diffusion of the interstitial O along the coincidence interface of RuAl(110) with O-terminated α-quartz SiO2(0001) (matched at 10:6 surface cells, rotated by 0°, SiO2 strained by 1.1% and -1%) was studied in RPBE (remark: the same calculation in r2SCAN missed its lab check; an idealized interface; not relaxed in its magnetic state; the interface was relaxed in a higher electronic state), where its defect segregation energy with respect to bulk RuAl (negative = bound) equals -3.16 eV. Within transition-state theory on RPBE//r2SCAN+rVV10, the reaction O-SiHMe2* + NH3 → O-SiMe2(NH2)* + H2 (co-reactant's ligand exchange; following O-H* + SiH2Me2 → O-SiHMe2* + H2; the grafted Si is bonded to one O of the surface) on (101) surface of α-cristobalite SiO2 with 4.9 Q³ silanols per nm² (in-plane supercell area of 1.63 nm²) (remark: r2SCAN+rVV10 missed its lab check on barriers) is found to have a log10(r/s⁻¹) per free site from the gas at 1 Torr and 100 °C of -15.6, a log10(r/s⁻¹) per free site from the gas at 1 Torr and 200 °C of -12.2, a log10(r/s⁻¹) per free site from the gas at 1 Torr and 300 °C of -10.0, a log10(r/s⁻¹) per free site from the gas at 1 Torr and 400 °C of -8.4, a base-10 logarithm of the forward reaction rate constant (s⁻¹) from the adsorbed complex at 100 °C of -9.0 and a base-10 logarithm of the forward reaction rate constant (s⁻¹) from the adsorbed complex at 200 °C of -4.8. Within ωB97X-D3(BJ), the reactant complex of the gas-phase protolysis Pt(CH3)2CpCl + HCl → Pt(CH3)CpCl2 + CH4 (S = 0) is found to have a distance between the Pt and C atoms whose bond is broken in the reaction of 2.05 angstrom, a Mayer bond order of the Pt–C bond broken in the reaction of 0.94, a distance between the H and Cl atoms whose bond is broken in the reaction of 1.31 angstrom, a Mayer bond order of the H–Cl bond broken in the reaction of 0.89, a d(Pt–Cl) for the bond formed by the reaction of 3.96 angstrom and a Pt-Cl Mayer bond order (bond formed by the reaction) of 0.05. a regular As-As bond with added NH near the interface of Al2O3 on As-terminated GaAs(001) (top interface Al2O3/GaAs(001) with As termination, no. 1, 1.0 Å on the GaAs side) was studied in HISS (remark: one site in one model; a lower structure may be missing; the passivant doesn't stay bonded at the defect; the defect moves or rebonds away from this site; not checked against measurements), where its binding energy (positive if bound) relative to a free NH radical, charge 0 before and after equals 3.33 eV. The S–Zn complex (S_{O}–Zn_{Ga}) in monoclinic Ga2O3 (charge 0, spin 1/2, on the Ga site with 4 O at a mean 1.84 Å and the O site with 3 Ga at a mean 1.91 Å, about Cs symmetry, nucleus: Ga with 5 O at 1.94 to 2.12 Å and 1 S at 2.32 Å, 2.32 Å from the atom with the most spin, mean of 2 alike) was studied in hybrid DFT (HSE06) (remark: this charge is never the stable one), where its atomic spin population (Voronoi partitioning) equals -0.002 electrons, its s contribution to the site's PAW-sphere spin magnetisation equals -0.003 electrons and its l = 1 component of the spin population in the atom's PAW sphere equals -0.004 electrons. A K-for-In substitution in InN was studied in DFT (r2SCAN) (remark: this charge state isn't settled), where its nearest-neighbour K–N distance, charge state +3 equals 2.50 angstrom, its K off-site displacement, q = +3 equals 0.83 angstrom, its nearest-neighbour K–N distance, charge state +1 equals 2.50 angstrom, its K off-site displacement, q = +1 equals 0.02 angstrom, its nearest-neighbour K–N distance, charge state 0 equals 2.50 angstrom and its K off-site displacement, q = 0 equals 0.09 angstrom. interfacial Nb in the Mo(110)/N-TaN(0001) coincidence interface (N-terminated TaN, WC structure type) (most stable site, solute coverage 1 atom per 1.05 nm², 15:14 coincidence cell, 0.4° rotation, TaN strained 1.4% and -0.7%) was studied in DFT (r2SCAN) (remark: an idealized interface, with no sites tried inside the TaN), where its nearest N neighbour distance from the Nb solute equals 2.17 angstrom, its nearest Mo neighbour distance from the Nb solute equals 2.66 angstrom, its nearest Ta neighbour distance from the Nb solute equals 2.85 angstrom, its Q_Bader(Nb solute) equals 1.29 e and its volume of the Voronoi polyhedron around the Nb solute equals 14.0 Å3. A Zn atom (neighbours O at 1.99, 2.05 and 2.06 Å; H at 1.60 Å; nearest metal Zn at 2.70 Å; 1.6 Å from the defect) at an O vacancy holding two H (charge 0; as two H on metals; the missing O was bonded to 2 In and 2 Zn; nearest metals In at 2.2 Å, In at 2.2 Å, Zn at 2.4 Å, Zn at 3.1 Å and Zn at 3.1 Å) in amorphous mixed oxide of indium, gallium and zinc in the atomic proportions 2:1:3 was studied in HSE06 ΔSCF on r2SCAN geometries (remark: not checked against measurements; a learned potential made the glass), where its ΔBE(Zn 2p) relative to the Zn mean in the defect-free film equals 0.24 eV. Within rev-vdW-DF2, Al(CH3)2Cl adsorbed on (110)-oriented, Al/Rh-terminated RhAl after prior adsorption of 7.9 CH3 per nm² (in-plane cell area 1.01 nm²) is found to have an internal Al-C bond length of the adsorbate of 1.96 angstrom and an internal Al-Cl bond length of the adsorbate of 2.16 angstrom. Within DFT-PBEsol, Fe interstitial migration in alpha-quartz GeO2 (path: the lowest for long-range travel along one line, charge +2) (remark: a rival form or path lies close; the supercell may bias an open shell's anisotropy; not checked against measurements) is found to have a lowest eigenvalue of the saddle-point elastic dipole tensor relative to the orientation-averaged ground state (positive for lattice expansion) of -1.2 eV, a ΔP_2 (ΔP_1 ≤ ΔP_2 ≤ ΔP_3), principal values of the saddle-point elastic dipole minus the orientation-averaged ground-state dipole, positive = expansive of -0.5 eV and a largest principal value of the saddle-point elastic dipole tensor relative to the orientationally averaged ground-state dipole tensor (positive for lattice expansion) of 4.7 eV. One impact of a neutral 15 eV Ar atom on initially bare Cu(111), after adding 9.1 Cl per nm² (incident along the normal, aimed at a point 0.1 Å from the highest atom, which is Cl, on a line that passes 0.11 Å from Cl 1.6 Å above the top and 1.10 Å from Cu 0.4 Å below the top, slab at 0 K, depths below the host's highest atom, negative above it) was studied in r2SCAN molecular dynamics (remark: one trajectory, not a mean), where its lattice kinetic energy of the slab at time 92 fs equals 6.42 eV, its lattice kinetic energy of the slab at time 118.8 fs equals 5.26 eV, its lattice kinetic energy of the slab at time 159 fs equals 4.27 eV and its lattice kinetic energy of the slab at time 520.7 fs equals 3.30 eV. Within r2SCAN + transition-state theory with a kT/h prefactor, a Si dangling bond (backed by three O) near the interface of SiO2 on Si0.5Ge0.5(001) strained to Si (3.6 Å into the amorphous SiO2 from interface 2, total charge 0, reaction: Si-H + H2O → Si-OH + H2) (remark: one path at one site in one model; an end point may not be fully relaxed; not checked against measurements) is found to have a lg(k_f/s⁻¹), ZPE-corrected, at 125 °C of -4.3 and a lg(k_f/s⁻¹), ZPE-corrected, at 400 °C of 3.0. Within LAK on r2SCAN geometries, an O atom (bonded to 2 In and 1 Ga; to 2 In and 2 Ga without the defect; 3.94 Å from the defect) at an O vacancy with one H 4.3 Å away (charge -1; as H on metal; the missing O was bonded to 2 In and 1 Ga; the metals nearest to the vacant site are In at 1.8 Å, In at 2.0 Å, In at 2.2 Å, In at 2.3 Å and In at 3.8 Å) in amorphous In-Ga oxide (In:Ga = 2:1) (remark: such values missed their lab check; a learned potential made the glass; it may ionize in a larger cell; metals trap two of the electrons, and in HSE06 such forms are almost never as stable as charge +1) is found to have a nuclear quadrupole coupling constant C_Q of ¹⁷O of 2.67 MHz. Within DFT (LDA), rock salt GaN with Li on 4.17% of the cation sites and P on 4.17% of the cation sites (stress-free, one quasi-random Ga44Li2P2N48 cell) (remark: the same calculation in r2SCAN+rVV10 missed its lab check) is found to have a relative energy with respect to the wurtzite phase of 792.3 meV per formula unit. Within HSE06+D3(BJ), a W vacancy near the interface of amorphous HfO2 on monolayer WSe2 (3.2 Å into the monolayer WSe2 from interface 2, at a site bonded to 6 Se) (remark: one site in one model; the carrier is trapped on other atoms nearby; a broken-symmetry spin state; this method missed its lab check) is found to have a defect level (-1/-2) above the valence band edge of monolayer WSe2 of 0.73 eV, a (-1/-2) charge transition level relative to the monolayer WSe2 CBM, measured downward of 1.02 eV, a Fermi level above the amorphous HfO2 VBM at which charge states -1 and -2 have equal formation energy of 3.02 eV and a depth of the (-1/-2) defect level below the conduction band edge of amorphous HfO2 of 2.53 eV. Within DFT (r2SCAN), the N–vacancy complex (N_{P}–V_{P}) in InP (in the q = +1 charge state) (remark: such values missed their lab check, which had only other elements; one k-point can split like atoms by about 0.3 eV) is found to have a P 2p initial-state CLS (binding-energy scale, perfect-crystal reference) of one atom at a distance of 3.5 Å from the defect centre of 0.45 eV, an In 3d initial-state CLS (binding-energy scale, perfect-crystal reference) of one atom at a distance of 4.1 Å from the defect centre of 0.63 eV, an In 3d initial-state CLS (binding-energy scale, perfect-crystal reference) of one atom at a distance of 4.2 Å from the defect centre of 0.47 eV, a P 2p initial-state CLS (binding-energy scale, perfect-crystal reference) of one atom at a distance of 5.3 Å from the defect centre of 0.28 eV, an average change in phosphorus 2p binding energy from its perfect-crystal value for 4 atoms 5.4 Å from the defect center (initial-state approximation) of 0.19 eV and a P 2p initial-state CLS (binding-energy scale, perfect-crystal reference) of one atom at a distance of 5.5 Å from the defect centre of 0.15 eV. The Ca–Mn complex (Ca_{Ga}–Mn_{Ga}) in GaN (charge -1, spin 2, about Cs symmetry, nucleus: Ca with 4 N at 2.22 to 2.26 Å, part of the defect, 3.15 Å from the atom with the most spin) was studied in r2SCAN on HSE06 geometries, where its ⁴³Ca quadrupolar coupling constant C_Q equals -0.83 MHz and its atomic spin population (Voronoi partitioning) equals 0.004 electrons. Within r2SCAN on HSE06 geometries, the Mg–W complex (Mg_{Hf}–W_{Hf}) in monoclinic HfO2 (charge +1, spin 1/2, about C1 symmetry, nucleus: Hf with 7 O at 2.04 to 2.24 Å, 2.24 Å from the atom with the most spin) (remark: this charge is never the stable one) is found to have an atomic spin population (Voronoi partitioning) of -0.012 electrons. A Zn atom (bonded to 4 O; to 5 O without the defect; 3.17 Å from the defect) at an O vacancy (charge +2; the missing O was bonded to 3 In; nearest metals In at 2.3 Å, In at 2.4 Å, In at 2.5 Å, Zn at 3.2 Å and In at 3.4 Å) in amorphous mixed oxide of indium, gallium and zinc in the atomic proportions 2:1:2 was studied in HSE06 on r2SCAN geometries (remark: such values missed their lab check; a learned potential made the glass; includes a lasting rearrangement of the glass), where its C_Q (e²qQ/h) of ⁶⁷Zn equals 25.6 MHz. Within PBEsol on HSE06 geometries, an oxygen divacancy (V_{O}–V_{O}) in theta-Al2O3 (C2/m) (defect charge +1, S = 1/2, O positions (3 × Al, d_avg = 1.83 Å) and (3 × Al, d_avg = 1.79 Å), ~C1 point symmetry) (remark: this charge is never the stable one) is found to have a total spin population on the Al atoms of 0.70 electrons and a total spin population on the O atoms of 0.30 electrons. Si on Zn's site near the interface of amorphous Al2O3 on ZnO(11-20) (2.4 Å into the ZnO from interface 1) was studied in hybrid DFT (HSE06) (remark: one site in one model; shallow levels aren't counted), where its stable charge state across the ZnO band gap equals 2 e. Within rev-vdW-DF2, atomic F adlayer on Al-terminated NiAl(100) (in-plane cell area 1.0 nm²) (remark: not checked against measurements; may be far too high, as forms that rebuild the surface were set aside) is found to have a ΔE_f per adsorbate at 20.1 nm^-2 vs. F2(g), mean of -4.32 eV. Within DD-RSH-CAM, interstitial Ag in B4C (Cm) (remark: a lower state may be missing; less sure for a partly filled d or f shell; the guest may have taken a host atom's site; this method missed its lab check) is found to have an ε(−/3−) − E_v of 3.30 eV and an E_c − ε(−/3−) of 0.72 eV. Within rev-vdW-DF2, breakdown of CHCCCHCO already adsorbed on iridium (100) into CHCCCH* and CO* (remark: this method missed its lab check) is found to have a barrier height from the adsorbed reactant to the transition state of 0.36 eV.